DFT results

## Mg2ScTaO6 (Pmm2)
GGA-PBE results
calculated density: 4.361 g cm⁻³
mean nearest-neighbour (NN) spacing: 1.927 Å
lattice constant a: 3.735 Å
length of lattice vector b: 7.728 Å
c lattice constant: 4.888 Å
⟨d$_{NN}$⟩ (Mg site, 12-fold coordination): 2.765 Å